DFT results

Compound & Method & Remark & Result \\
\hline
reaction Al(CH3CH(CH2)CH3)3I* + TiI3* → Al(CH3CH(CH2)CH3)2I* + Ti(CH3CH(CH2)CH3)I3* on Al-terminated γ-TiAl(110) & rev-vdW-DF2 & - & Al-C distance in the transition state (breaking bond) 2.48 Å; C-Ti distance in the transition state (forming bond) 2.44 Å; magnitude of the transition state's imaginary frequency (rigid slab) 247 cm-1; net Bader charge on the adsorbate in the transition state -1.39 e; zero-point correction to the forward barrier -0.02 eV \\
Al(CH3)2F* → Al(CH3)F* + CH3* on Al-terminated Al3Ta(110) & rev-vdW-DF2 & the saddle has no imaginary mode on a rigid slab & Al-C distance in the transition state (breaking bond) 3.52 Å; net Bader charge on the adsorbate in the transition state -1.14 e; zero-point correction to the forward barrier -0.05 eV \\